Calculated properties

crystal  space group  functional  elastic shear modulus [GPa]  elastic modulus [GPa]
cubic Fe₅Co₃  #229  r2SCAN  122  306
hexagonal potassium strontium carbonate fluoride  #187  r2SCAN  24  62
Mn6Co5Ge  Cmmm  r2SCAN  100  227
orthorhombic ZnAlAsS  #24  r2SCAN  38  97